SnMnTl₂Te₄ (I4̄2m, no. 121) was studied in r2SCAN+rVV10, where its 1D u_rms(Tl) at 298 K equals 0.203 Å, its 1D u_rms(Mn) at 298 K equals 0.151 Å, its 1D u_rms(Sn) at 298 K equals 0.129 Å and its 1D u_rms(Te) at 298 K equals 0.134 Å.
Mg₅CaSb₄ (P3̄m1, no. 164) was studied in r2SCAN+rVV10, where its 1D u_rms(Ca) at 298 K equals 0.113 Å, its 1D u_rms(Mg) at 298 K equals 0.125 Å and its 1D u_rms(Sb) at 298 K equals 0.106 Å.
Within r2SCAN, gallium phosphide (GaP) (P4₂/mnm, no. 136) is found to have a 1D u_rms(Ga) at 298 K of 0.088 Å and a 1D u_rms(P) at 298 K of 0.084 Å.
Al₃Fe₂Y₃O₁₂ garnet was studied in r2SCAN+U, where its 1D u_rms(Y) at 298 K equals 0.063 Å, its 1D u_rms(Fe) at 298 K equals 0.061 Å, its 1D u_rms(Al) at 298 K equals 0.060 Å and its 1D u_rms(O) at 298 K equals 0.070 Å.